Calculated properties

## β-MoB, (010) top surface, current along [001], single crystal with fully diffuse surfaces
r²SCAN + a Boltzmann size-effect model results
remark: not checked against measurements; its bulk resistivity comes from a calculation that missed its lab check
ρ_film (5 nm, 295 K): 15.8 μΩ-cm
ρ_film (10 nm, 295 K): 13.0 μΩ-cm
ρ_film (20 nm, 295 K): 11.5 μΩ-cm

## electron-induced breakup of a free Au(PH3) molecule into atomic gold, the PH3⁺ cation and 2 outgoing electrons
PBE0-D3(BJ)//ωB97X-D3(BJ) results
remark: not checked against measurements
minimum energy thermochemically required for the reaction at 0 K: 10.64 eV

## freestanding (001)-oriented tetragonal HfO2 (P42/nmc) thin film with a thickness of 6 cation layers, indexed on a 3.6 × 3.6 × 5.2 Å cell, with 1 × (O replaced by 2 F) on each face per 25 Å² cell
r²SCAN+rVV10 results
remark: not checked against measurements
ΔE_bulk of the parent phase relative to the m-phase (P21/c): 127.8 meV per cation

## the reaction cyclo[C(CHCH3)CHCHCHCH]* → cyclo[C(CHCH2)CHCHCHCH]* + H* on Mo(110)
rev-vdW-DF2 results
remark: not checked against measurements
reaction energy relative to isolated adsorbed species, without coadsorbate interactions: -0.79 eV

## H interstitial near SiO2 on both polar faces of GaN, 4.8 Å into the GaN from interface 2, the N face, (000-1), of GaN against SiO2, bonded to 1 N at charge +1, bonded to 3 Ga at charge -1
TASK results
remark: one site in one model; the same calculation in HSE06 missed its lab check
effective Hubbard correlation energy U of the defect at charge 0: -2.26 eV

## polar orthorhombic (Pca21) ZrO2 with Al on 12.5% of the cation sites, Si on 6.25% of the cation sites and compensating vacancies on 3.12% of the O sites, stress-free, one quasi-random Zr26Al4Si2O62 cell, uniform polarization reversal through the tetragonal structure
HSE06 on r²SCAN+rVV10 geometries results
remark: not checked against measurements; the polar phase is strongly distorted; the tetragonal structure is distorted; the reversed state isn't stable
energy barrier to the tetragonal phase: 3.1 meV per formula unit

## zincite (ZnO), Ag replacing Zn paired with a vacancy on the O sublattice, charge +1, atom: Ag with 3 O at 2.28 Å, part of the defect
HSE06 ΔSCF on r²SCAN geometries results
remark: such values missed their lab check, which had only other elements
Ag 3d binding energy minus that of silver substituting for zinc in charge state -1: 2.10 eV

## clean Cu(111) surface, I atom (bonded to Hf, and to 3 Cu of the surface; one of 2 alike) of intact adsorbed HfI4, coverage 1.14 per nm²
RPBE ΔSCF on r²SCAN+rVV10 geometries results
remark: not checked against measurements
ΔE_B(I 3d5/2) relative to Hf-bonded I in HfI4 gas with the surface's pre-adsorption work function added: -1.72 eV

## O vacancy near the Si(001)/SiO2 boundary (model no. 2), 2.5 Å into the amorphous SiO2 from interface 1, at a site bonded to 2 Si
r²SCAN results
remark: one site in one model; the same calculation in HSE06 missed its lab check
effective Hubbard correlation energy U of the defect at charge +1: -1.61 eV

## loss of one H atom from adsorbed HN(CH3)2 to the Ru(0001) surface, leaving N(CH3)2* and H*
r²SCAN+rVV10//rev-vdW-DF2 results
remark: not checked against measurements
reaction energy relative to isolated adsorbed species, without coadsorbate interactions: -0.29 eV

## wurtzite GaN (P63mc), interstitial F, charge 0, spin 1/2, about Cs symmetry, nucleus: F with 1 Ga at 1.87 Å and 1 N at 2.14 Å, part of the defect, 2.14 Å from the atom with the most spin
HSE results
remark: this charge is never the stable one; in a test radical the isotropic part was over 25% off the all-electron value
¹⁹F isotropic hyperfine interaction A_iso: 330 MHz
¹⁹F axial hyperfine parameter (A∥ − a_iso)/2: 147 MHz

## gas-phase reaction HfCl4 + Si(NH2)4 → Hf(NHSi(NH2)3)Cl3 + HCl, second reactant: a molecular model of an amino group; surface modeled: silicon nitride
ωB97M-V//ωB97X-D3(BJ) results
remark: another of the model's groups binds in the highest saddle, which may lie too low
Eckart tunnelling factor κ at 100 °C for the highest TS: 1
Eckart tunnelling factor κ at 200 °C for the highest TS: 1
Eckart tunnelling factor κ at 300 °C for the highest TS: 1
Eckart tunnelling factor κ at 400 °C for the highest TS: 1

## gas-phase dissociation CoCl2(NCMe) → CoCl(NCMe) + Cl, NCMe: acetonitrile
ωB97M-V//ωB97X-D3(BJ) results
remark: not checked against measurements
bond strength (BDE, 0 K): 3.47 eV

## the first intermediate in the aqueous cleavage of the Si-Ge bond of SiH(OH)2-GeH3 (a cluster model of SiGe) by water, 3 further explicit waters, in pure water, associative path; at this point: adduct
B3LYP-D4/C-PCM results
internuclear distance of the scissile Si–Ge bond to the leaving group: 2.405 Å

## Ru80N20 with an amorphous structure, melt-quenched, atoms at rest
LDA + Kubo-Greenwood on PBEsol geometries results
remark: the same calculation in r2SCAN missed its lab check on glasses; a learned potential made the glass
residual dc resistivity: 106 μΩ-cm

## β-Si3N4(0001) with 6.0 OH and 6.0 NH per nm², carrying the product of O-H* + Ru(tmm)(CO)3 → O-Ru(CO)3(tmm·H)*, reaction Ru(CO)3(tmm·H)* + H2 → RuH(CO)3(tmm·H)* + H* (with that H on an atom that held the fragment), 1.50 nm² cell, gas at 10 Pa
transition-state theory on ωB97M-V//r²SCAN+rVV10 results
remark: not checked against measurements; the product can fall back, so it assumes a further step that takes 1 s; the slab has a lower form; with estimated vibrations
log10 of the net rate per site in s⁻¹ at 150 °C, ignoring competing reactions: -9.0
log10 of the net rate per site in s⁻¹ at 250 °C, ignoring competing reactions: -8.9
log10 of the net rate per site in s⁻¹ at 350 °C, ignoring competing reactions: -8.8
log10 of the net rate per site in s⁻¹ at 450 °C, ignoring competing reactions: -8.7

## F-covered monoclinic ZrO2(-111), 18.0 F atoms/nm², reaction Zr(C2H5)* + 3 F* → Zr vacancy + ZrF3(C2H5)(g) at a top Zr atom (originally bonded to already come out onto the surface, 6.4 Å from its site, and has 6 F), in a rebuilt form of the surface, 1.33 nm² cell
rev-vdW-DF2//r²SCAN+rVV10 results
remark: not checked against measurements; includes a rearrangement of the surface; the surface has many rebuilt forms, and lower ones may exist; the surface is metastable, as it has a lower form
desorption energy (E_des) of the etch product: 1.72 eV

## [SbOCl2(OH)3]2- (solvent: water), octahedral, singlet
ωB97M-V/SMD//B3LYP-D4 with no outer waters results
lowest Sb–Cl bond order (Wiberg): 0.45
maximum Sb–Cl Wiberg bond index: 0.46
Sb–O(oxo) WBI: 0.94
lowest Wiberg index between antimony and a hydroxo ligand: 0.54
largest Sb–hydroxide Wiberg bond order: 0.55

## monoclinic P21/c Hf0.5Zr0.5O2 doped with 9.38% Ce on the cation sites, stress-free, one quasi-random Zr15Hf14Ce3O64 cell
HSE results
remark: not checked against measurements
mean high-frequency relative permittivity: 4.48

## N + O system (two neutral atoms in free space), lowest electronic state found, head-on collision, by centre-of-mass energy
scalar-relativistic ωB97M-V results
remark: not checked against measurements
closest-approach distance at 1000 eV: 0.2327 Å
closest-approach distance at 3000 eV: 0.1281 Å

## TMA adsorbed on Ge(100)-(2×1) with one Cl on each dimer atom, coverage 0.78 per nm², intact
ωB97M-V//r²SCAN+rVV10 results
remark: not checked against measurements; at best metastable, as a reacted form is lower in r2SCAN+rVV10
binding energy relative to ½ Al2Me6(g) (negative = more stable than the free dimer): 0.07 eV

## H-segregated Mo(110)/Ru(0001) coincidence interface, most stable interstitial site, one solute atom per 1.05 nm², matched at 15:16 surface cells, rotated by 24.7°, Ru strained by 3% and 0.9%
r²SCAN results
remark: not checked against measurements; an idealized interface, with no sites tried inside the Ru
solute segregation energy, referenced to an interstitial site in bulk Mo (negative values favour segregation): -0.51 eV

## FSG (SiOF) with 7 at.% F (modeled as Si36F8O68), one N2 molecule, at one cell's bottleneck, in a ring of 11 Si and 11 O atoms, centred 2.09 Å from the nearest atom of the undisturbed glass, closest contact N to O 2.66 Å
transition-state theory on r²SCAN+rVV10 results
remark: not checked against measurements; the glass is a bond-switching model; uncertain by an order of magnitude or more; a real film may be far more permeable
log₁₀[P/(mol m⁻¹ s⁻¹ Pa⁻¹)] (that cell, dilute gas, 25 °C): -24.4
log₁₀[P/(mol m⁻¹ s⁻¹ Pa⁻¹)] (that cell, dilute gas, 200 °C): -20.8
log₁₀[P/(mol m⁻¹ s⁻¹ Pa⁻¹)] (that cell, dilute gas, 400 °C): -19.0
log₁₀[P/(mol m⁻¹ s⁻¹ Pa⁻¹)] (that cell, dilute gas, 900 °C): -17.0

## electron-impact polar dissociation of CF gas to F⁻ + C⁺
B2GP-PLYP-D3(BJ)//ωB97X-D3(BJ) results
remark: not checked against measurements
minimum energy thermochemically required for the reaction at 0 K: 13.56 eV